Compound & Space group & Case & Theory & Remark & Result \\
\hline
orthorhombic CrSeI & Pmmn, No. 59 & - & HLE17 & - & computed band gap 0.00 eV \\
hexagonal V4ZnGeC2 & P-6m2, No. 187 & (11-20) surface, slab thickness = 5.9 Å & r2SCAN & - & mean distance to the nearest neighbour 2.091 Å; distance between the film's outermost nuclei 4.917 Å; shortest distance between two atoms 1.904 Å \\
triclinic Sr4Te3Se5 & P1, No. 1 & - & r2SCAN+D3(BJ) & doubtful: it includes the strain energy of another functional's geometry & energy of mixing from SrSe2 and SrTe2 in the C2/c structure 17.95 meV/atom \\
hexagonal InGaS2 & P63mc, No. 186 & nanosheet, 3 ML & rev-vdW-DF2 & doubtful & ionization energy 6.50 eV \\
cubic SrSnF6 & Fm-3m, No. 225 & (001) surface, slab thickness = 4.4 Å & r2SCAN & - & surface energy 0.34 J/m2 \\
rhombohedral Pb2ZrSnO6 & R3, No. 146 & - & mBJ & - & computed band gap 3.98 eV \\
tetragonal FrLiHgSe2 & I-4m2, No. 119 & - & PET-MAD-S 1.6 (machine-learned potential) & - & bulk modulus 25 GPa \\
monoclinic Fe2CuCo2Pt4 & C2/m, No. 12 & - & EAM (force field) & - & bulk modulus 206 GPa \\
orthorhombic Cu2NiO3 & Pmmn, No. 59 & (100) surface, slab thickness = 5.9 Å & r2SCAN & not the ground state & surface energy 0.99 J/m2 \\
Mg4Pt2GaGe & - & (11-20) film, about 11 Å thick (on the ordered crystal's own axes), with Ag for the outermost Mg & HSE06 & - & computed band gap 0.00 eV \\
chalcopyrite-type CuPN2 & - & Se_N defect, 1/20 substitution & mTASK & - & net spin moment of the cell 1 μB; largest spin moment on one atom 0.215 μB \\
monoclinic LiFeSn2O6 & C2/c, No. 15 & (001) surface, slab thickness = 11.0 Å & r2SCAN+rVV10 & not the ground state & net moment 0.50 μB/atom \\
hexagonal IrB3 & P-6m2, No. 187 & (11-20) surface, slab thickness = 4.4 Å & r2SCAN+D3(BJ)+SOC & - & surface energy 2.48 J/m2 \\
monoclinic SrHOBr & C2/m, No. 12 & (010) surface, slab thickness = 6.4 Å & MS1 & - & ionization energy 5.85 eV \\
tetragonal Pd4Ag3 & I4/mmm, No. 139 & - & PBEsol & - & density of states within about 0.2 eV of the Fermi level 0.936 states/eV per atom \\
tetragonal Zr4TiZn5 & P4/mmm, No. 123 & - & PET-OMAD-S (machine-learned potential) & - & energy of formation -0.29 eV/atom \\